First-principles data

PET-OMat-S (machine-learned potential) run on Al₃NRh (Pm-3m, cubic) (remark: without LO-TO splitting) finished: highest zone-center phonon = 583 cm-1
PBEsol run on CuILi₂S₃Te (Cm, monoclinic) finished: electron effective mass = 0.37 m_e
PBEsol run on BaHf₂O₆Sr (R3m, rhombohedral), with the lattice vectors of BaSrTi₂O₆ finished: mean distance to the nearest neighbour = 2.133 Å, mean distance from the Hf site to its 6 nearest neighbours = 1.971 Å
PBEsol run on HfS₄Zr (R-3m, rhombohedral) finished: volume = 18 Å³/atom
CHGNet 0.3.0 (machine-learned potential) run on O₆Pt₃Te (R3, rhombohedral) (remark: doubtful: it relaxed to a cell whose proportions differ from the given one's by over 8%) finished: bulk modulus = 41 GPa
PBEsol run on NbTe₄W, atomically thin sheet, +3% in-plane uniaxial strain perpendicular to the shortest lattice vector finished: density of states within about 0.2 eV of the Fermi level = 0.708 states/eV per atom, energy relative to the unstrained cell = 7.211 meV/atom, uniaxial stress, positive in tension = 2.194 N/m
HSE06 run on cubic F₂Sr (Fm-3m, cubic) finished: theoretical smallest direct gap = 8.879 eV
PBEsol run on AlGa₂N₄Sc (P-42m, tetragonal), (001)-plane biaxial strain: +1% finished: lattice constant a = 4.625 Å, lattice constant c = 4.457 Å, density = 4.657 g/cm³, mean distance to the nearest neighbour = 1.946 Å, shortest distance from N to its first shell of neighbours = 1.912 Å, longest distance from N to its first shell of neighbours = 2.059 Å
PBE+D3(BJ) run on Cu₂In₂SSe₃ (C2, monoclinic) (remark: doubtful: the gap is so narrow that the bands may be crossed or inverted) finished: theoretical smallest direct gap = 0.031 eV [observed: CuInS0.5Se1.5 (alloy, I-42d): band gap 1.0 eV (film, spray pyrolysis)]
LDA run on CaSbCl (Fmmm) (remark: without LO-TO splitting) finished: highest zone-center phonon = 272 cm-1
PBEsol run on NbO₅W (Amm2, orthorhombic), (001)-plane biaxial strain: +2.4% finished: volume = 14 Å³/atom
r2SCAN run on Hf₂N₂O (C2/c, monoclinic) (remark: doubtful) finished: hole mass (harmonic mean over directions) = 0.749 m_e
PET-OMAD-S (machine-learned potential) run on CdN₂Ti₂ (P4mm, tetragonal) finished: formation energy = -0.9 eV/atom
PBEsol run on GaPb₃ (Fm-3m, cubic) (remark: doubtful) finished: mean Fermi velocity = 9.563 10⁵ m/s
LDA run on SnZn3Te4 (P4/mmm), at 2 GPa finished: density of states within about 0.2 eV of the Fermi level = 0.294 states/eV per atom
PBEsol run on O₆PbSrTi₂ (P4mm, tetragonal), P4mm site ordering, fraction of unlike pairs = 67% finished: density = 6.679 g/cm³, mean distance to the nearest neighbour = 2.032 Å